Computed values

Compound & Method & Result \\
\hline
+2%-strained Pd(100) surface at 390 K under an incident Pd flux of 0.3 ML/s & VASP (PBE) & on-terrace diffusion activation energy E$_a$ 0.761 eV; energy barrier for descending a step 0.899 eV; log10 of the number of islands per cm² 13.05; bare seed fraction at 1 ML 29.0 %; fraction of atoms exchanged into the seed layer 0.0 % \\
Au on Pd(100), at 273 K and 0.001 ML/s & DFT-PBE & on-terrace diffusion activation energy E$_a$ 0.594 eV; energy barrier for descending a step 0.502 eV \\